Calculated properties

1. SrY2Se4 (Pnma): r²SCAN+rVV10 electron effective mass along b 0.30 m_e, effective electron mass in the c direction 0.71 m_e, electron effective mass along a 1.1 m_e
2. KUGeO$_{5}$ (#15): r²SCAN+U electron effective mass along b 2.3 m_e, electron effective mass along a direction 13° from [100] 3.5 m_e, electron mass 13° off the ab-plane normal 7.5 m_e
3. C$_{4}$H$_{4}$Li$_{2}$O$_{6}$ (#5): r²SCAN+rVV10 electron mass 7° off the ab-plane normal 2.1 m_e, electron effective mass along b 7.7 m_e, electron effective mass along a direction 7° from [100] 20 m_e
4. CuRhS$_{2}$ (#160): r2SCAN meta-GGA electron eff. mass (ab plane) 0.50 m_e, effective electron mass in the c direction 0.43 m_e
5. Sn$_{2}$SiSe$_{4}$ (#11): r²SCAN+rVV10 m$_{e}$* at 4° from [101] 0.19 m_e, electron effective mass along b 0.29 m_e, m$_{e}$* at 17° from [10$\bar{1}$] 1.6 m_e
6. RbCaAlS$_{3}$ (#63): r²SCAN+rVV10 electron effective mass along a 0.23 m_e, effective electron mass in the c direction 0.80 m_e, electron effective mass along b 2.3 m_e
7. Ca$_{2}$Bi$_{2}$O$_{5}$ (#2): r2SCAN meta-GGA electron eff. mass (34° off the (100) normal) 1.6 m_e, electron effective mass along a direction 34° from [100] 3.9 m_e, effective mass of electrons at an angle of 34° to the crystallographic b axis 26 m_e
8. Rb3Ac3HfO8 (R-3m): r2SCAN meta-GGA electron eff. mass (ab plane) 0.52 m_e, effective electron mass in the c direction 0.60 m_e